At the PBEsol level, Ga2MgSiN4 (I-42m) (at a pressure of 6 GPa) shows a static k value of 9.